Calculated properties

La2Ni3IrGa4 [P-4m2]; DFT-r2SCAN; mean Bader charge (La): 1.54 e; mean Bader charge (Ni): -0.59 e; mean Bader charge (Ir): -1.22 e; mean Bader charge (Ga): -0.02 e
MgAu12In3 [P4/mmm, no. 123]; DFT-r2SCAN; mean interband ε2 from 800 to 2500 nm: 14
Ti4GeSi7 [I212121]; DFT-r2SCAN; electrons per atom (filled shells, Ti 3d): 3.2; band centre from the Fermi level (filled shells, Ti 3d): -1.88 eV; electrons per atom (filled shells, Ge 4s): 1.4; band centre from the Fermi level (filled shells, Ge 4s): -8.65 eV; electrons per atom (filled shells, Ge 4p): 2.8; band centre from the Fermi level (filled shells, Ge 4p): -3.96 eV
Ta4Ru5In [P4/mmm, no. 123]; DFT-r2SCAN; calculated band gap with spin-orbit coupling: 0.00 eV